CaH<sub>4</sub>Pt [#140] by HSE06 => calculated band gap 2.94 eV
beryllium gallium bromide BeGa$_{2}$Br$_{4}$ [P2$_{1}$] by HSE06 => calculated band gap 3.68 eV
Ba2InSbTe5 [Cmc21] by DD-RSH-CAM with spin-orbit coupling => calculated band gap 1.21 eV
alpha-MgH2 [P42/mnm] by r²SCAN => calculated band gap 4.38 eV
baddeleyite-type TaON by DD-r2SCANH with spin-orbit coupling => calculated band gap 3.22 eV; vs measured: band gap 2.5 eV (approximate value)
barium holmium nickel oxide BaHo$_{2}$NiO$_{5}$ [P4/mbm] by r²SCAN (remark: 4f levels left out) => calculated band gap 2.06 eV
PbCdTeO$_{6}$ [P$\bar{3}$1c] by HSE06 => calculated band gap 0.69 eV
chalcopyrite-type LiPN$_{2}$ by HSE06 => calculated band gap 5.14 eV
magnesium cobalt aluminum oxide MgCoAlO$_{4}$ [Imma] by r²SCAN => calculated band gap 1.83 eV
aluminum tin oxide Al$_{2}$SnO$_{4}$ [R3] by HSE06 => calculated band gap 4.81 eV
Tl$_{3}$IBr$_{2}$ [P4/mmm] by HSE06 with spin-orbit coupling => calculated band gap 1.51 eV
magnesium molybdenum boride MgMo$_{4}$B$_{4}$ [P$\bar{4}$m2] by r2SCAN+rVV10 => calculated band gap 0.00 eV
LaNCl [C2/m] by HSE06 => calculated band gap 1.22 eV
CuTe$_{2}$Cl [P2$_{1}$/c] by HSE06 => calculated band gap 1.19 eV; vs measured: optical gap 1.2 eV (single crystal, 298 K, spectral reflectance)
Li$_{4}$B$_{3}$N$_{3}$Te$_{2}$ [P321] by HSE06+D3 => calculated band gap 3.39 eV
La$_{2}$O$_{2}$Te [P$\bar{3}$m1] by HSE06 => calculated band gap 2.05 eV